Calculated properties

Crystal & Space group & Case & Functional & Result \\
\hline
NbVSe2Te2 & P-6m2 & at 3 GPa & PW91 & calculated VBM–CBM gap 0.00 eV \\
BaSrZr2O6 & No. 123 & +1.5% biaxial strain in the (001) plane, other dimensions held & DFT-PBE & calculated direct gap Eg,dir 3.411 eV \\